Crystal  Space group  Theory  Remark  D_calc [g/cc]  Average nearest-neighbor distance [Å]  Unit cell dimension a [Å]  c lattice constant [Å]  Average distance d_avg from Fe to the 12 nearest atoms [Å]
Zr₂CrFe₃  R3̄m  r²SCAN  not the ground state; doubtful  7.319  2.668  5.043  12.42  2.744